Calculations on TaTiAlO$_6$ in P-42$_1$m, no. 113 with r²SCAN yield a crystallographic density D$_x$ of 6.26 g/cc, an E$_{compound}$ − E$_{competing}$ phases of 25 meV/atom and a cohesive energy of the solid of 6.92 eV/atom.